Simulation summary

At the DFT (r2SCAN) level, an O atom (bonded to 2 In and 1 Zn; 3.09 Å from the defect) at interstitial H (charge -1; as H on metal; nearest metals Ga at 1.6 Å, Zn at 2.4 Å, In at 2.7 Å, In at 3.3 Å and In at 3.3 Å) in amorphous phase of In-Ga-Zn-O with 2:1:1 cation stoichiometry (remark: not checked against measurements; a learned potential made the glass; usually not the lowest form at this charge; without the cell's charged background, about 0.2 eV higher per unit of positive charge; with the core hole its sign may differ) shows an initial-state O 1s binding-energy shift (relative to its element's mean in the defect-free film) of -0.62 eV and an initial-state O 1s binding-energy shift (relative to the same atom without the defect) of -0.07 eV.